DFT results

Compound; Symmetry; System; Method; Remark; Energy of substitution [eV]
PbB4O7; Pmn21; In substituting for Pb, 1 in 4; N12; doubtful: it includes the strain energy of another functional's geometry; 1.46
rock-salt indium arsenide; -; substitutional Hg on the In site (Hg(In)), substituted fraction x = 1/16; DFT (r2SCAN); -; 0.76
rhombohedral V₃Mn₄Si; No. 166; substitutional W on the vanadium site (W(V)) (8-fold site), substituted fraction x = 1/12; DFT-PBEsol; -; 0.57
orthorhombic ordered ScSe₀.₂₅S₀.₇₅; No. 65; substitutional Br on the S site (Br(S)) (site 1 of 2), substituted fraction x = 1/12; PET-MAD-S 1.6 (machine-learned potential); -; 2.57
trigonal Nb₂WAlC₂; No. 156; substitutional Mo on the W site (Mo(W)) (3-fold site), substituted fraction x = 1/8; DFT (r2SCAN); doubtful: the cells may differ in a second way, such as a distortion that only some of them made, so their differences needn't come from the stated change; -0.45
In2PAs; R3m; S substituting for P (site 1 of 4), 1 in 12; r²SCAN+D3(BJ)-ATM+SOC; doubtful: it includes the strain energy of another functional's geometry; 0.13
corundum-type V2O3; R-3c; S substituting for O, 1 in 24; DFT-PBEsol; doubtful: the cells may be in different spin or electronic states, so their differences needn't come from the stated change; 4.27
monoclinic HfSn₃S₅Se₃; No. 8; substitutional Te on the Se site (Te(Se)) (site 2 of 3), substituted fraction x = 1/6; DFT (LDA); doubtful: it includes the strain energy of another functional's geometry; 0.48
chalcopyrite zinc germanium arsenide; -; substitutional Ti on the Zn site (Ti(Zn)), substituted fraction x = 1/8; r²SCAN+rVV10; -; 0.46
monoclinic Pd₈Au₃; No. 12; substitutional Pt on the Au site (Pt(Au)) (next to 12 Pd), substituted fraction x = 1/9; DFT-PBEsol; -; 0.19
tetragonal BaCa₂Au₂; No. 139; substitutional Ga on the Au site (Ga(Au)), substituted fraction x = 1/10; SevenNet-0 (machine-learned potential); -; 0.68
CaIn2Ge2; P-3m1; La substituting for Ca, 1 in 6; AM05; doubtful: it includes the strain energy of another functional's geometry; -0.52